Computed values

- (101) surface of α-cristobalite SiO<sub>2</sub> with a single-silanol density of 4.9 nm⁻², surface O atom (bonded to Si, and to Al of the adsorbate; 0.3 Å below the adsorbate-free surface's top heavy atom) beside reacted Al(NEt2)3 (turned into C12H31AlN3 (with H from the slab, on O)), surface coverage 0.61 nm⁻²: PBEsol ΔSCF on r²SCAN+rVV10 geometries (remark: its lab check passed, but had no case like this; other products may be lower) O 1s binding energy (referenced to the vacuum level of the adsorbate-free surface, calibrated to one measured line) 536.86 eV, XPS chemical shift of O 1s from the substrate component -1.08 eV
- amorphous In2O3, O atom (bonded to 4 In; 3.32 Å from the defect) at an O vacancy holding one H (charge +1; as H on metal; the missing O was bonded to 3 In; nearest metals In at 1.9 Å, In at 2.3 Å, In at 2.4 Å, In at 3.4 Å and In at 4.0 Å): r²SCAN (remark: such values missed their lab check; a learned potential made the glass) ¹⁷O NMR quadrupolar coupling parameter C_Q 2.66 MHz, η (EFG) 0.49
- InGaZnO<sub>4</sub> (IGZO) (P2/m, No. 10), Li<sub>Zn</sub>, row-ordered Ga/Zn, charge state -1: r²SCAN Bader charge on a single In atom at 3.5 Å from the defect centre 1.93 e
- cubic boron arsenide (F-43m, No. 216), N<sub>i</sub>, charge -1, defect conc. 1E20 cm-3, w/o free-carrier scattering: r²SCAN + T-matrix and Boltzmann transport (remark: this method missed its lab check on dopants that give free carriers; rough, as an atom is too loosely held to be harmonic) lattice thermal conductivity suppression (1 − κ<sub>L</sub>/κ<sub>L</sub>,0) at 300 K 86 %, excess thermal resistivity at 300 K 4.2 m K/kW
- Ru(0001) (clean surface), reaction HfCl4 → HfCl3* + Cl* at a full inhibitor layer of CF3COOH (bound by CF3COOH → C2O2F3* + ½ H2; 6.3 per nm²), less one molecule per cell,, at a gas pressure of 10 Pa, in a 1.57 nm² simulation cell: transition-state theory on rev-vdW-DF2//r²SCAN+rVV10 (remark: not checked against measurements; from a constrained structure, not a true saddle; includes a rearrangement of the surface; the inhibitors move aside, over an unknown barrier; the top may be a constrained point on the way into the layer; with estimated vibrations) activation energy of the reaction from the adsorbed state, from the local Arrhenius slope at 250 °C 1.15 eV, log k (base 10, k in s⁻¹) for the surface reaction from the adsorbed state at 250 °C 1.9, log k<sub>b</sub> (base 10, backward reaction, s⁻¹) at 250 °C -4.9, log10 of the reaction probability at 250 °C -13.2
- (115)[1-10] symmetric tilt grain boundary in C11b MoSi<sub>2</sub>: r²SCAN (remark: not checked against measurements) γ<sub>GB</sub> 2.094 J/m2, area-normalised excess volume 0.25 Å
- zinc-blende GeSi (F-43m), B on Si's site, ordered model, charge -1, no free-carrier scattering, 1e20 defects/cm³: HSE06 (partly with r²SCAN force constants) + T-matrix and Boltzmann transport (remark: the same calculation in r2SCAN missed its lab check on dopants that give free carriers; the real, disordered material conducts heat much less well) phonon heat conductivity at a temperature of 200 K 156 W/(m K), phonon heat conductivity at a temperature of 400 K 79.9 W/(m K), phonon heat conductivity at a temperature of 600 K 54.3 W/(m K)
- gaseous CH3C(N)NC(CH3)3: ωB97M-V//ωB97X-D3(BJ) (remark: not checked against measurements) adiabatic ionization energy (rearranged cation) 5.73 eV
- Sc-doped rocksalt GaN with 58.3% of the cation sites substituted, 0 GPa, Sc<sub>28</sub>Ga<sub>20</sub>N<sub>48</sub> quasirandom supercell, single configuration: LDA unit-cell edge length a 4.339 Å
- anatase TiO2 with 2 B for Ti and 1 O vacancy in 8 formula units, lowest arrangement found, stress-free, space group P1, the ideal anatase cell's axes a ≤ b, single domain at 0 K and fixed strain: GGA-PBEsol (remark: the same calculation in r2SCAN+rVV10 missed its lab check; the anatase cell is probably only metastable; the cell is polar, so this may be a frozen ferroelectric's response) a-axis large-signal dielectric constant κ for a ±1 MV/cm field swing 42.7, dielectric polarisation induced along a by a 1 MV cm⁻¹ field in the lower-permittivity sense 3.55 μC/cm2, volumetric energy density on charging to 1 MV cm⁻¹ in the dielectrically stiffer sense along a 1.72 J/cm³, field-induced polarization along a at 1 MV/cm (softer sense) 3.84 μC/cm2, energy storage density at 1 MV/cm along the a axis, in the softer sense 1.90 J/cm³
- Si–Si bond rupture in aqueous medium with OH⁻ as the etching species (silicon represented by the cluster SiH<sub>2</sub>(OH)–SiH<sub>3</sub>), extra explicit waters: 3, etchant: 1 M, mechanism: associative: r²SCAN-D4/SMD//B3LYP-D4 (remark: this method missed its lab check) reactant-complex free energy at 25 °C, referenced to the free reactants -16.8 kJ/mol, relative Gibbs energy of TS1 (Si-O formation, 25 °C, separated reactants taken as zero) 33.4 kJ/mol, ΔG(INT1, adduct) at 25 °C relative to separated reactants 14.4 kJ/mol, free energy of the Si–Si cleavage transition state TS2 at 25 °C relative to the reactants at infinite separation 21.8 kJ/mol, relative Gibbs energy ΔG of INT2 (bond cleaved, incoming group bound to the central atom, 25 °C, separated reactants as zero) -13.4 kJ/mol, free energy of the H-transfer transition state TS3 relative to the isolated reactants at 25 °C -20.6 kJ/mol
- amorphous Ga2O3, O atom (bonded to 3 Ga; 3.39 Å from the defect) at interstitial H (charge +1; as a hydroxyl; nearest metals Ga at 2.3 Å, Ga at 2.3 Å, Ga at 2.8 Å, Ga at 2.8 Å and Ga at 3.2 Å): LAK on r²SCAN geometries (remark: such values missed their lab check; a learned potential made the glass; the sign means little, as η is near 1) ¹⁷O NMR quadrupolar coupling parameter C_Q -3.79 MHz
- an isolated pair of neutral Cr and Cu atoms, lowest electronic state found, relative to the separate atoms: scalar-relativistic ωB97M-V (remark: not checked against measurements) pair potential V(r) at r = 0.25 Å 7558.4 eV, pair potential V(r) at r = 0.3 Å 4876.8 eV, pair potential V(r) at r = 0.35 Å 3324.2 eV, pair potential V(r) at r = 0.4 Å 2364.8 eV, pair potential V(r) at r = 0.45 Å 1646.1 eV, pair potential V(r) at r = 0.5 Å 1150.6 eV
- Cu/c-TaN(100) (single adatom, clean distorted surface): rev-vdW-DF2 (remark: a soft, vacancy-free slab, unlike the real crystal) adatom–Ta bond length (shortest) at the most stable site 2.69 Å, h<sub>ad</sub> at the global-minimum site (zero at the clean surface's outermost atom) 1.86 Å, QTAIM (Bader) charge at the minimum-energy site -0.28 e, abs(m<sub>s</sub>) of the adatom from Hirshfeld partitioning, lowest-energy adsorption site 0.00 μB
- amorphous HfO2 with 6.7 OH per nm², reaction Hf(NEtMe)4 → HfC12H32N4(H)* (in which the surface's O-H bond parts, with what it took from the surface in brackets; Hf(NEtMe)4 = tetrakis(ethylmethylamido)hafnium) at a full inhibitor layer of (dimethylamino)trimethylsilane (bound by SiMe3(NMe2) + H* → SiC3H9* + C2H7N; 2.5 per nm²), less one molecule per cell,, 1.19 nm² cell: rev-vdW-DF2//r²SCAN+rVV10 (remark: not checked against measurements; one patch of a glass that a learned potential made) E<sub>TS</sub> relative to the separated reactants -0.28 eV, transition-state destabilization by the inhibitor (positive if raised), inhibited minus uninhibited surface at their respective best sites 0.95 eV
- free-standing (010) slab of antipolar orthorhombic (Pbca) ZrO<sub>2</sub> with 6 cation layers, indices w.r.t. 10.1×5.3×5.1 Å cell, O swapped for 2 F on both sides, 2× per side per 51 Å²: r²SCAN+rVV10 (remark: not checked against measurements; the k-mesh can miss a band edge) χ (bulk CBM, two-surface average) 3.96 eV
- F⁻ production by DEA to gas-phase CH<sub>3</sub>CF<sub>2</sub> with CH<sub>3</sub>CF as the neutral fragment, parent molecule: 1,1-difluoroethyl radical: PBE0-D3(BJ)//ωB97X-D3(BJ) (remark: not checked against measurements) reaction threshold energy from thermochemistry at 0 K 1.64 eV
- Br⁻ production by DEA to gas-phase TaBr<sub>2</sub> with TaBr as the neutral fragment: r²SCAN-D4//ωB97X-D3(BJ) (remark: not checked against measurements; includes a large, rough spin-orbit shift; a ground state's spin is unsure) reaction threshold energy from thermochemistry at 0 K 1.50 eV
- t-Hf<sub>0.5</sub>Zr<sub>0.5</sub>O<sub>2</sub>:Dy (P42/nmc) with 6.25% Dy on the cation sublattice and 1.56% charge-compensating V_O on the O sublattice, 0 GPa, Hf<sub>15</sub>Zr<sub>15</sub>Dy<sub>2</sub>O<sub>63</sub> quasirandom supercell, single configuration: HSE (remark: not checked against measurements; 4f levels left out) computed bandgap (counting any defect levels) 5.84 eV
- gas-phase dissociative ionization e⁻ + Ru(EtCp)Me → RuMe⁺ + EtCp + 2 e⁻: B2GP-PLYP-D3(BJ)//ωB97X-D3(BJ) (remark: not checked against measurements; a ground state's spin is unsure) reaction threshold energy from thermochemistry at 0 K 11.69 eV
- SiO<sub>2</sub> film on the Si(001) substrate in model 3, O atom (bonded to 2 Si at 1.62 to 1.63 Å with an angle of 148°; 3.0 Å from the defect's centre; 1.1 Å into the amorphous SiO2 from the interface) at a Si dangling bond (backed by three Si, a model of the Pb1 centre) with added F (charge 0; 0.2 Å into the Si from the interface) in a stack: r²SCAN ΔSCF on HSE06 geometries (remark: atoms' shifts narrowly missed their lab check; one small model of the interface) oxygen 1s binding energy minus its average over the interior of the amorphous SiO<sub>2</sub> lacking the defect -0.73 eV
- the reaction SiFCH3* → CH3* + SiF* on Si-terminated C49-TiSi2(021) (axes a < c < b): r²SCAN+rVV10//rev-vdW-DF2 (remark: not checked against measurements) ΔE<sub>r</sub> (each adsorbed species calculated separately) -0.45 eV
- an adlayer of TaCp on Al-terminated Al3Ta(110), 1.4 nm² cell: optB88-vdW//rev-vdW-DF2 (remark: not checked against measurements; lies above a mixture of thinner and denser layers in rev-vdW-DF2) ΔE<sub>f</sub> per adsorbate at 2.2 nm^-2 vs. Ta(s), CH<sub>4</sub>(g), H<sub>2</sub>(g), mean 4.71 eV, ΔE<sub>f</sub> per adsorbate at 3.6 nm^-2 vs. Ta(s), CH<sub>4</sub>(g), H<sub>2</sub>(g), mean 4.94 eV
- a regular Ga-O bond near the interface of amorphous HfO2 on amorphous InGaZnO4, 1.4 Å into the amorphous InGaZnO4 from interface 1, total charge 0, reaction: among the atoms of Ga-O + H2, a step that breaks Ga-H, Ga-H and O-H and forms Ga-H, Ga-H and O-H: HISS + transition-state theory with a kT/h prefactor (remark: one path at one site in one model; a more direct path may be much lower; not checked against measurements) log10 of the ZPE-corrected forward rate constant in s⁻¹ at 125 °C 2.4, log10 of the ZPE-corrected forward rate constant in s⁻¹ at 400 °C 6.9, log10 of the ZPE-corrected reverse rate constant in s⁻¹ at 125 °C -2.7, log10 of the ZPE-corrected reverse rate constant in s⁻¹ at 400 °C 3.9
- gas-phase dissociative ionization e⁻ + Ni(OMe)2 → Ni(OMe) + OCH3⁺ (rearranged) + 2 e⁻: B2GP-PLYP-D3(BJ)//ωB97X-D3(BJ) (remark: not checked against measurements; spin-contaminated; an electronic state is unsure) reaction threshold energy from thermochemistry at 0 K 11.18 eV
- amorphous phase of In-Ga-Zn-O with 5:1:6 cation stoichiometry, In atom (bonded to 5 O; to 4 O without the defect; 3.33 Å from the defect) at an O vacancy holding one H (charge -1; as H on metal; the missing O was bonded to 1 In, 1 Ga and 1 Zn; nearest metals Ga at 1.6 Å, In at 2.2 Å, Zn at 2.9 Å, In at 3.3 Å and In at 3.5 Å): HSE06 on r²SCAN geometries (remark: such values missed their lab check, which had only other elements; a learned potential made the glass; it may ionize in a larger cell; metals trap two of the electrons, and in HSE06 such forms are almost never as stable as charge +1) indium-115 quadrupolar coupling C_Q -291 MHz
- SiH3OC(CH3)(CHC(CH3)(O)) adsorbed on Mo(321): rev-vdW-DF2 (remark: a lower, chelated state may have been missed; some starts fell apart, so it may be short-lived) change in zero-point vibrational energy (ZPVE) upon adsorption -0.1 eV, sum of net atomic Bader charges over the adsorbate -1.36 e, ΔΦ (after minus before adsorption) at one adsorbate per 1.11 nm² -0.12 eV, highest-frequency harmonic mode of the adsorbate 3061 cm^-1
- gas-phase reaction SiCl3(CH2CH2CH3) + Si(OSiH3)3 → SiCl2(CH2CH2CH3) + SiCl(OSiH3)3, second reactant: a molecular model of an E′ centre, which is a threefold Si with an unpaired electron; surface modeled: silica: ωB97X-D3(BJ) internuclear separation of the reacting Si–Cl bond in the first reactant 2.04 Å, MBO(Si–Cl) for the reacting bond in the first reactant 1.20, Si partial charge in the first reactant (Hirshfeld scheme) 0.36 e
- loss of one H atom from adsorbed CH<sub>2</sub>C to the surface, forming CHC* and H*, on Al-terminated RuAl(100): rev-vdW-DF2 (remark: this method missed its lab check) transition-state energy relative to the adsorbed reactant 0.81 eV
- Ru<sub>2</sub>Si (Pnma, No. 62), C<sub>i</sub>: r²SCAN + defect scattering theory (remark: not checked against measurements) direction-averaged residual resistivity per atomic percent in the dilute limit 23.0 μΩ cm per at.%, dilute-limit defect resistivity per at.% for current along a 30.6 μΩ cm per at.%, specific residual resistivity along the b axis (dilute limit) 11.9 μΩ cm per at.%, c-axis residual resistivity per atomic percent in the dilute limit 26.6 μΩ cm per at.%
- wurtzite GaN doped with 50% Sc on the cation sites, Ga<sub>24</sub>Sc<sub>24</sub>N<sub>48</sub> SQS (one configuration), (0001) film strained biaxially by +2%, homogeneous +P to -P or reverse switching through the layered hexagonal structure: GGA-PBEsol (remark: the same calculation in r2SCAN+rVV10 missed its lab check; real films switch at far lower fields) E<sub>c</sub>,int from the path's maximum slope, forward direction 9.1 MV/cm, intrinsic coercive field from max. dE/dP along the path, backward switching 8.9 MV/cm
- reaction (EtCp)* → cyclo[C(CHCH3)CHCHCHCH]* + H* on Si-terminated NiSi2(111): optB88-vdW//rev-vdW-DF2 (remark: not checked against measurements) ΔE<sub>r</sub> (each adsorbed species calculated separately) -0.33 eV